Computed values

Within binary-encounter-Bethe (BEB) theory on G0W0 levels//ωB97X-D3(BJ), gaseous CuCp(PF3) (name: (cyclopentadienyl)(trifluorophosphine)copper) (remark: not checked against measurements) is found to have a total electron-impact ionization cross section at 10 eV of 0.587 Å², a total electron-impact ionization cross section at 12 eV of 1.35 Å², a total electron-impact ionization cross section at 15 eV of 2.99 Å², a total electron-impact ionization cross section at 20 eV of 6.38 Å², a total electron-impact ionization cross section at 30 eV of 12.5 Å² and a total electron-impact ionization cross section at 50 eV of 18.4 Å².

gaseous GeMe3(OSiMe3) (name: trimethyl(trimethylsiloxy)germane) was studied in binary-encounter-Bethe (BEB) theory on G0W0 levels//ωB97X-D3(BJ) (remark: not checked against measurements), where its total electron-impact ionization cross section at 10 eV equals 0.0128 Å², its total electron-impact ionization cross section at 12 eV equals 0.750 Å², its total electron-impact ionization cross section at 15 eV equals 3.38 Å², its total electron-impact ionization cross section at 20 eV equals 10.1 Å², its total electron-impact ionization cross section at 30 eV equals 19.4 Å² and its total electron-impact ionization cross section at 50 eV equals 26.6 Å².

gaseous Ge(hmds)(OH) (name: (bis(trimethylsilyl)amido)(hydroxo)germanium) was studied in binary-encounter-Bethe (BEB) theory on G0W0 levels//ωB97X-D3(BJ) (remark: not checked against measurements), where its total electron-impact ionization cross section at 10 eV equals 0.266 Å², its total electron-impact ionization cross section at 12 eV equals 1.47 Å², its total electron-impact ionization cross section at 15 eV equals 5.21 Å², its total electron-impact ionization cross section at 20 eV equals 13.4 Å², its total electron-impact ionization cross section at 30 eV equals 24.5 Å² and its total electron-impact ionization cross section at 50 eV equals 32.9 Å².

gaseous Ti(OMe)4(AsH3) (name: (arsine)tetramethoxotitanium) was studied in binary-encounter-Bethe (BEB) theory on G0W0 levels//ωB97X-D3(BJ) (remark: not checked against measurements), where its total electron-impact ionization cross section at 10 eV equals 0.0374 Å², its total electron-impact ionization cross section at 12 eV equals 1.27 Å², its total electron-impact ionization cross section at 15 eV equals 4.13 Å², its total electron-impact ionization cross section at 20 eV equals 10.6 Å², its total electron-impact ionization cross section at 30 eV equals 19.7 Å² and its total electron-impact ionization cross section at 50 eV equals 27.2 Å².

gaseous As(SH)3 (name: tris(sulfanyl)arsine) was studied in binary-encounter-Bethe (BEB) theory on G0W0 levels//ωB97X-D3(BJ) (remark: not checked against measurements), where its total electron-impact ionization cross section at 10 eV equals 0.203 Å², its total electron-impact ionization cross section at 12 eV equals 1.56 Å², its total electron-impact ionization cross section at 15 eV equals 4.28 Å², its total electron-impact ionization cross section at 20 eV equals 8.58 Å², its total electron-impact ionization cross section at 30 eV equals 13.8 Å² and its total electron-impact ionization cross section at 50 eV equals 17.0 Å².

gaseous Hf(OMe)4(NCMe) (name: (acetonitrile)tetramethoxohafnium) was studied in binary-encounter-Bethe (BEB) theory on Hartree-Fock orbitals with an ωB97M-V threshold (remark: not checked against measurements), where its total electron-impact ionization cross section at 10 eV equals 0.344 Å², its total electron-impact ionization cross section at 12 eV equals 1.28 Å² and its total electron-impact ionization cross section at 15 eV equals 3.51 Å².

gaseous MoCl2I (name: dichloroiodomolybdenum) was studied in binary-encounter-Bethe (BEB) theory on G0W0 levels//ωB97X-D3(BJ) (remark: not checked against measurements), where its total electron-impact ionization cross section at 10 eV equals 0.151 Å², its total electron-impact ionization cross section at 12 eV equals 1.06 Å², its total electron-impact ionization cross section at 15 eV equals 3.91 Å², its total electron-impact ionization cross section at 20 eV equals 8.32 Å², its total electron-impact ionization cross section at 30 eV equals 13.6 Å² and its total electron-impact ionization cross section at 50 eV equals 17.0 Å².

Within binary-encounter-Bethe (BEB) theory on G0W0 levels//ωB97X-D3(BJ), gaseous In(O2CH) (name: (formato)indium) (remark: not checked against measurements) is found to have a total electron-impact ionization cross section at 10 eV of 0.0979 Å², a total electron-impact ionization cross section at 12 eV of 0.530 Å², a total electron-impact ionization cross section at 15 eV of 1.47 Å², a total electron-impact ionization cross section at 20 eV of 3.25 Å², a total electron-impact ionization cross section at 30 eV of 5.94 Å² and a total electron-impact ionization cross section at 50 eV of 8.63 Å².

Within binary-encounter-Bethe (BEB) theory on Hartree-Fock orbitals with an ωB97M-V threshold, gaseous CoCl(NH2) (name: amidochlorocobalt) (remark: not checked against measurements) is found to have a total electron-impact ionization cross section at 10 eV of 0.0390 Å² and a total electron-impact ionization cross section at 12 eV of 0.363 Å².

gaseous Zn(allyl)Cl (name: (allyl)chlorozinc) was studied in binary-encounter-Bethe (BEB) theory on G0W0 levels//ωB97X-D3(BJ) (remark: not checked against measurements), where its total electron-impact ionization cross section at 10 eV equals 0.124 Å², its total electron-impact ionization cross section at 12 eV equals 0.581 Å², its total electron-impact ionization cross section at 15 eV equals 2.26 Å², its total electron-impact ionization cross section at 20 eV equals 5.33 Å², its total electron-impact ionization cross section at 30 eV equals 9.76 Å² and its total electron-impact ionization cross section at 50 eV equals 13.4 Å².

gaseous SiMeCl2 (name: dichloro(methyl)silicon) was studied in binary-encounter-Bethe (BEB) theory on G0W0 levels//ωB97X-D3(BJ) (remark: not checked against measurements), where its total electron-impact ionization cross section at 10 eV equals 0.144 Å², its total electron-impact ionization cross section at 12 eV equals 0.397 Å², its total electron-impact ionization cross section at 15 eV equals 1.91 Å², its total electron-impact ionization cross section at 20 eV equals 5.20 Å², its total electron-impact ionization cross section at 30 eV equals 9.55 Å² and its total electron-impact ionization cross section at 50 eV equals 12.8 Å².

Within binary-encounter-Bethe (BEB) theory on Hartree-Fock orbitals with an ωB97M-V threshold, gaseous MoCl5(py) (name: pentachloro(pyridine)molybdenum) (remark: not checked against measurements; its ionization threshold is unsure) is found to have a total electron-impact ionization cross section at 10 eV of 0.0908 Å², a total electron-impact ionization cross section at 12 eV of 0.511 Å², a total electron-impact ionization cross section at 15 eV of 3.49 Å², a total electron-impact ionization cross section at 20 eV of 10.2 Å², a total electron-impact ionization cross section at 30 eV of 20.0 Å² and a total electron-impact ionization cross section at 50 eV of 28.3 Å².

gaseous V(SiMe3)Cl3 (name: trichloro(trimethylsilyl)vanadium) was studied in binary-encounter-Bethe (BEB) theory on Hartree-Fock orbitals with an ωB97M-V threshold (remark: not checked against measurements), where its total electron-impact ionization cross section at 10 eV equals 0.134 Å², its total electron-impact ionization cross section at 12 eV equals 0.361 Å², its total electron-impact ionization cross section at 15 eV equals 2.29 Å², its total electron-impact ionization cross section at 20 eV equals 7.83 Å², its total electron-impact ionization cross section at 30 eV equals 15.5 Å² and its total electron-impact ionization cross section at 50 eV equals 21.9 Å².